Simulation summary

Co3Zn (space group P63/mmc) was studied in r2SCAN, where its max. atomic moment equals 1.91 Bohr magnetons, its J_s equals 1.37 T, its spin polarization ratio at the Fermi energy (absolute value) equals 64 % and its magnetic energy difference ΔE = E_other − E_FM (lowest-energy other order) equals 81 meV per magnetic atom. Within r2SCAN, CaYNi4 (space group F-43m) (remark: the magnetic order is undecided) is found to have a max. atomic moment of 0.11 Bohr magnetons, a J_s of 0.04 T, a spin polarization ratio at the Fermi energy (absolute value) of 28 % and a magnetic energy difference ΔE = E_other − E_FM (lowest-energy other order) of 0.0 meV per magnetic atom. Al2 Li5 Mn3 O10 (space group P-1, no. 2) was studied in PBE, where its max. atomic moment equals 3.08 Bohr magnetons, its J_s equals 0.00 T and its magnetic energy difference ΔE = E_other − E_FM (lowest-energy other order) equals -92 meV per magnetic atom. Measurements on FeVO3 (phase not stated) find a saturation moment per atom of 0.03 μB (4.2 K, at 11 kG, weak net moment, vibrating coil magnetometer). FeVO3 (space group R-3) was studied in r2SCAN+rVV10, where its max. atomic moment equals 3.68 Bohr magnetons, its J_s equals 0.71 T, its spin polarization ratio at the Fermi energy (absolute value) equals 100 % and its magnetic energy difference ΔE = E_other − E_FM (lowest-energy other order) equals -220 meV per magnetic atom. Within r2SCAN+rVV10, KMnTe2 (space group I-4m2) is found to have a max. atomic moment of 4.12 Bohr magnetons, a J_s of 0.36 T, a spin polarization ratio at the Fermi energy (absolute value) of 100 % and a magnetic energy difference ΔE = E_other − E_FM (lowest-energy other order) of 30 meV per magnetic atom. Fe1 Li1 Ni2 O4 (space group P4122, no. 91) was studied in r2SCAN+U, where its max. atomic moment equals 3.96 Bohr magnetons, its J_s equals 0.80 T and its magnetic energy difference ΔE = E_other − E_FM (lowest-energy other order) equals -92 meV per magnetic atom. Within r2SCAN+U, Ac2FeAlO6 (space group Fm-3m) is found to have a max. atomic moment of 3.99 Bohr magnetons, a J_s of 0.00 T and a magnetic energy difference ΔE = E_other − E_FM (lowest-energy other order) of -16 meV per magnetic atom. Ac1 Na1 O6 Tc2 (space group R32, no. 155) was studied in r2SCAN+rVV10, where its max. atomic moment equals 1.46 Bohr magnetons, its J_s equals 0.00 T and its magnetic energy difference ΔE = E_other − E_FM (lowest-energy other order) equals -372 meV per magnetic atom.